DFT results

Si at a subsurface interstitial site of the Al-terminated γ-phase TiAl(110) surface, indices of the four-atom cell, 1.5 Si atoms/nm², most stable site 2.15 to 5 Å deep
functional: rev-vdW-DF2
remark: this method missed its lab check on pure metals; a whole plane shifted sideways, so it may depend on the slab's size; metastable, as a structure with a displaced host atom lies over 1 eV lower; reference state: metastable, as a structure with a displaced host atom lies lower
E_rel with respect to Si_ads: 2.86 eV